Formula, Symmetry, System, Method, Remark, Result, expt.
In₂N₃Sc, "P6₃mc, #186", -, r2SCAN, -, theoretical density 5.78 g cm⁻³; E_compound − E_competing phases 102 meV atom⁻¹; E_coh per atom 4.56 eV/atom, -
AsAu₂PZr, "Pmmn, #59", -, r²SCAN+rVV10, -, E_f -0.60 eV/atom, -
TiSiOF6, P21/c, -, r²SCAN+rVV10, -, total magnetic moment per atom 0.00 μ_B/atom, -
CuS₄SbTi, "C2/m, #12", -, r²SCAN+rVV10, -, V/N 22.6 Å³ per atom, -
Cu₅FO₄, "P-1, #2", -, r2SCAN, -, theoretical density 5.37 g cm⁻³; E_compound − E_competing phases 36 meV atom⁻¹; E_coh per atom 4.03 eV/atom; N(E_F) 0.08 per eV per atom, -
Mn₄Sc₄Si₇, "I4/mmm, #139", -, r2SCAN, -, theoretical density 4.41 g cm⁻³; E_compound − E_competing phases 16 meV atom⁻¹; E_coh per atom 4.73 eV/atom; N(E_F) 0.36 per eV per atom, "density = 4.44 g/cm³ (Zr4Co4Ge7 type, X-ray density, X-ray diffraction)"
AlAuO₆W, "P2/c, #13", -, r2SCAN, -, V/N 12.8 Å³ per atom, -
GaSi₂V, "C2, #5", -, r2SCAN, the magnetic order is undecided, largest atomic magnetic moment 0.20 μB; volume magnetization μ_0M 0.03 T; absolute spin polarisation at the Fermi level 15 %; energetic preference for ferromagnetism over the lowest-lying alternative ordering 0.0 meV per magnetic atom, -
I₂O₃Si₂, "Ccc2, #37", -, HSE06, -, theoretical smallest valence-to-conduction band separation at the same k-point 5.07 eV, -
Ni2ZrO5, Pbam, -, r²SCAN+U, -, theoretical smallest valence-to-conduction band separation at the same k-point 1.03 eV, -
AsSn, "C2/m, #12", non-spin-polarized, r²SCAN+rVV10, -, E_f -0.08 eV/atom, -
BBiO₃, "R3m, #160", -, r²SCAN+rVV10, -, E_f -1.99 eV/atom, -
Fe₉Mg₃O₁₆, "P1, #1", -, r²SCAN+U, -, V/N 10.7 Å³ per atom, -
O₃Pt₂, "P2/m, #10", -, r2SCAN, -, total magnetic moment per atom 0.00 μ_B/atom, -
B₂CuO₄, "I4₁/amd, #141", -, HSE06, -, HSE06 mean altermagnetic band splitting 0.030 eV, -
AlCo₉, "P4/m, #83", -, r2SCAN, -, largest atomic magnetic moment 2.08 μB; volume magnetization μ_0M 1.74 T; absolute spin polarisation at the Fermi level 67 %; energetic preference for ferromagnetism over the lowest-lying alternative ordering 156 meV per magnetic atom, -
Zn3SnO5, Pmn21, -, r²SCAN+rVV10, -, theoretical E_gap 1.22 eV, -
Fe₆MnNi, "P-6m2, #187", (20-21) surface plane, r2SCAN, -, surface energy σ 2.15 J/m², -
BiMoO₅Sm, "P4/mmm, #123", -, r²SCAN+rVV10, 4f levels left out, theoretical smallest valence-to-conduction band separation at the same k-point 0.41 eV, -
Al₄Mg₂SSe₇, "R3m, #160", -, HSE06, -, theoretical E_gap 2.11 eV, -
AsIn₅P₄, "P2₁, #4", -, r²SCAN+rVV10, -, theoretical density 4.94 g cm⁻³; E_compound − E_competing phases 6 meV atom⁻¹; E_coh per atom 3.40 eV/atom, -
P₂RuZr, "P6₃/mmc, #194", -, r²SCAN+rVV10, -, V/N 16.1 Å³ per atom, -
C₄N₃Ti₈, "C2/m, #12", -, r2SCAN, -, total magnetic moment per atom 0.00 μ_B/atom, -
La₇O₂₈Os₃Zr₅, "R-3m, #166", -, r2SCAN, -, theoretical density 6.69 g cm⁻³; E_compound − E_competing phases 28 meV atom⁻¹; E_coh per atom 6.86 eV/atom, -
Ir₈Ru₈Sc₆Si₇, "Fm-3m, #225", (111) surface plane, r2SCAN, -, surface energy σ 1.95 J/m², -
CuF₁₂MnNa₄Ni₂, "Cc, #9", -, r2SCAN, -, theoretical E_gap 0.60 eV, -
GeMn, "P6₃/mmc, #194", -, r2SCAN, -, E_f -0.12 eV/atom, -
NaCu2MnTc4O12, Immm, -, r²SCAN+U+rVV10, -, "energy gain ΔE of the lowest spin order identified, collinear or noncollinear, vs. the candidate's own order 3.4 meV per magnetic atom; stabilisation energy of non-collinear magnetic order at fixed crystal structure 6.4 meV per magnetic atom; angle between the nearest non-collinear spins 103 degrees; noncollinear stabilization energy relative to the most stable collinear configuration 3.4 meV per magnetic atom; energy lowering from the most stable planar or collinear to a non-coplanar spin structure 0.0 meV per magnetic atom; ΔE = E(FM) − E(lowest order, noncollinear included) 211 meV per magnetic atom", -
Mn4NiSi5, P212121, -, r2SCAN, -, bulk elastic modulus 175 GPa, -
Ba₂CuTe₃, "Cmcm, #63", -, r2SCAN, -, V/N 37.4 Å³ per atom, -
Fe₂O₄Si, "Fddd, #70", -, HSE06, -, theoretical smallest valence-to-conduction band separation at the same k-point 2.39 eV, -
BMn₄, "Pm-3m, #221", -, r2SCAN, -, bulk elastic modulus 93 GPa, -